Calculated properties

crystal; system; theory; remark; result
amorphous SiOCN (hydrogen content 11 at.%, cell composition Si40O40N18C10H14); reaction Si-O + HF → Si-F + H-O of one molecule with one Si-O bond, at one 1.64 Å bond selected for a low product energy, attacked Si coordinated by 3 O and 1 C, leaving O by 2 Si, Si–O–Si angle 144°; PBE0-D3(BJ) on r2SCAN+rVV10 geometries; "the same calculation in r2SCAN+rVV10 missed its lab check on reaction energies; the glass is a bond-switching model"; Δ_rE relative to the infinitely separated molecule and glass, negative if exoergic -1.26 eV
the reaction CH3CCH2* → CH2CCH2* + H* on Al-terminated θ-CuAl2(001); -; RPBE//rev-vdW-DF2; not checked against measurements; reaction energy relative to isolated adsorbed species, without coadsorbate interactions 0.53 eV
amorphous Si3N4, surface groups: 4.3 NH2/nm² + 4.3 NH/nm²; "reaction [CH3O3S]* + Hf(NMe2)4 → NMe2* + [CH3O3S]Hf(NMe2)3 (Hf(NMe2)4 = tetrakis(dimethylamido)hafnium) at a full inhibitor layer of methanesulfonic acid (bound by MeSO3H + NH2* → CH3SO3* + NH3; 3.4 per nm²), less one molecule per cell,, simulation cell cross-section 1.16 nm²"; ωB97M-V//r2SCAN+rVV10; "not checked against measurements; its edge-sharing tetrahedra may be unusually reactive; one patch of a glass that a learned potential made; the slab has a lower form"; reaction energy to the adsorbed products, relative to the separated reactants -1.77 eV
the reaction Sc(C2H4)Br2* → ScBr2* + C2H4* on Al/Sc-terminated Al3Sc(111); -; RPBE//rev-vdW-DF2; this method puts whole depositions too far uphill; reaction energy relative to isolated adsorbed species, without coadsorbate interactions 0.01 eV
the reaction CH2OH* → HCHO* + H* on Si-terminated TaSi2(10-12); -; RPBE//rev-vdW-DF2; "not checked against measurements; the surface itself rearranges"; reaction energy relative to isolated adsorbed species, without coadsorbate interactions -0.43 eV
the reaction CH2CH* → C2H2* + H* on Mo(111); -; r2SCAN+rVV10//rev-vdW-DF2; not checked against measurements; reaction energy relative to isolated adsorbed species, without coadsorbate interactions -0.92 eV
otherwise H-terminated Si(110); reaction Cl* + H* → HCl(g) (recombinative desorption) at two bonded surface atoms (Ge-Cl and Ge-H), periodic surface cell, 1.25 nm²; HSE06-D3(BJ)//r2SCAN+rVV10; not checked against measurements; "reaction energy including product desorption 2.19 eV; energy of reaction to the adsorbed products (desorption not included) 1.87 eV; energy needed to release the adsorbed product into the gas phase 0.32 eV"
α-cristobalite SiO2(101) with 4.9 ≡Si-OH per nm² (one OH per surface Si bearing it); "etch step (*O)2(*S)SiF + CH3F(g) → (*O)(*S)SiF2 + *OCH3 (CH3F breaking the Si-O back bond; S in place of one of the site's O neighbours), 1.63 nm^2 surface supercell"; ωB97M-V//r2SCAN+rVV10; not checked against measurements; ΔE_rxn (separated reactants → product) 0.31 eV
adsorbate-free bixbyite In2O3(111); etch step HF(g) → F (on 2 In) + H (on 1 O) (HF splitting its H-F bond, starting over In and O), supercell cross-section 1.78 nm²; HSE06-D3(BJ)//r2SCAN+rVV10; not checked against measurements; ΔE (separated reactants → product) -1.96 eV
bare (110) face of tungsten; "reaction MoF6 → MoF5* + F* at a full inhibitor layer of bis(dimethylamino)dimethylsilane (bound by SiMe2(NMe2)2 → SiC4H12N* + C2H6N*; 1.3 per nm²), simulation cell cross-section 1.48 nm²"; r2SCAN+rVV10; "not checked against measurements; other bonds change too; the inhibitors move aside, over an unknown barrier"; reaction energy to the adsorbed products, relative to the separated reactants -4.50 eV
*CHCOH → *CCOH + *H over Ru(10-15); -; RPBE//rev-vdW-DF2; not checked against measurements; reaction energy relative to isolated adsorbed species, without coadsorbate interactions -0.51 eV
the reaction ScI3* + H* → ScI2* + HI* on Sc/Si-terminated ScSi(010) (axes c < a < b); -; optB88-vdW//rev-vdW-DF2; this method puts whole depositions too far uphill; reaction energy relative to isolated adsorbed species, without coadsorbate interactions 2.94 eV
splitting of adsorbed SiBr2Cl2 into adsorbed SiBr2Cl and one chlorine adatom on the silicon-terminated (210) face of TiSi (axis lengths b < c < a); -; rev-vdW-DF2; not checked against measurements; reaction energy relative to isolated adsorbed species, without coadsorbate interactions -1.88 eV
elementary step C2H5* + * → C2H4* + H* on tetragonal WSi2(112) with Si termination; -; rev-vdW-DF2; not checked against measurements; reaction energy relative to isolated adsorbed species, without coadsorbate interactions 0.23 eV
*CH3NC(CH3)NC → *CH2NC(CH3)NC + *H over Rh(111); -; RPBE//rev-vdW-DF2; not checked against measurements; reaction energy relative to isolated adsorbed species, without coadsorbate interactions -0.02 eV
reaction Al(CH3)2* + RhCl3* → Al(CH3)2Cl* + RhCl2* on the Al/Rh-terminated RhAl(110) surface; -; RPBE//rev-vdW-DF2; this method puts whole depositions too far uphill; reaction energy relative to isolated adsorbed species, without coadsorbate interactions -1.10 eV